Computed values

Crystal; System; Method; Remark; Result
a shorted capacitor of tetragonal (P4mm) BaTiO3 (001) between IrO2-ended SrIrO3(001) electrodes; 17 cation planes thick, ending in BaO, cubic perovskite SrIrO3 strained to fit the film, abrupt single-domain model; spin-polarized r2SCAN+rVV10 on geometries relaxed without spin; "the same calculation in HSE06 missed its lab check; a band edge is near the Fermi level in r2SCAN+rVV10, so carriers may spill into the film"; "electron barrier (interface that the polarization points away from) 0.89 eV; electron barrier (interface that the polarization points toward) 0.16 eV; hole barrier (interface that the polarization points away from) 1.31 eV; hole barrier (interface that the polarization points toward) 2.04 eV"
Mo(CH2CHCH2)(CO)* fragmentation step giving Mo(CH2CHCH2)* + CO* on an Mo(111) slab; -; harmonic transition-state theory on optB88-vdW//rev-vdW-DF2; "the same calculation in rev-vdW-DF2 missed its lab check on barriers; the saddle has no imaginary mode on a rigid slab"; "log10 of the forward rate constant in s⁻¹ (200 °C) 12.2; log10 of the forward rate constant in s⁻¹ (300 °C) 12.3; log10 of the forward rate constant in s⁻¹ (400 °C) 12.4; log10 of the backward rate constant in s⁻¹ (300 °C, per site at unit coverages) 11.0"